Within HSE03, PbNb2O6 (space group P-31m) is found to have a theoretical minimum vertical band gap of 3.238 eV.
Within PET-OMat-S (machine-learned potential), PtCuAg (space group No. 216) is found to have an incompressibility of 118 GPa.
GeSi5 (space group I-4m2) was studied in PET-OMAD-S (machine-learned potential), where its Voigt–Reuss–Hill shear modulus equals 48.72 GPa, its VRH Young's modulus equals 122.5 GPa, its elastic stiffness constant C11 equals 156.2 GPa, its elastic stiffness constant C12 equals 35.63 GPa, its elastic stiffness constant C13 equals 60.63 GPa and its elastic stiffness constant C33 equals 130.9 GPa.
Within DFT (PBEsol), TlLiGe (space group No. 216) is found to have a density of electronic states g(E) within roughly 0.2 eV on either side of the Fermi level of 0.125 states/eV per atom.
Al2MgO4 spinel (space group No. 227) (at p = 3 GPa) was studied in DFT (PBEsol), where its lowest zone-centre optic mode frequency (negative when imaginary) equals 254.7 cm^-1, its lattice thermal conductivity at room temperature, averaged over x, y and z equals 37.80 W m-1 K-1 and its average lattice thermal conductivity of the isotopically pure crystal at room temperature equals 38.28 W m-1 K-1. As measured, Al2MgO4 (Fd-3m) at ambient pressure has a thermal conductivity of 15 W/(m K) (ceramic).
AlScN2 (space group No. 123) was studied in DFT-LDA, where its volume per atom equals 9.7 Å3/atom.
Within DFT (PBE), zinc-blende GaP (space group F-43m) (-2.25% biaxial strain in the (001) plane, other dimensions held) is found to have an orientationally averaged effective hole mass (harmonic average) of 0.208 m_e, a strain energy of 12.32 meV per atom and a ⟨σ_∥⟩ (tension positive) of -4.401 GPa. Measurements on unstrained GaP (zincblende, F-43m) find a hole mass of 0.5 m_e (300 K).
graphite (C) (space group No. 194) (uniaxial strain ∥ [11-20]: -4.5%, transverse dimensions constant) was studied in GFN1-xTB (tight binding), where its strain energy equals 68.44 meV per atom and its axial stress under uniaxial loading (tensile positive) equals -59.85 GPa.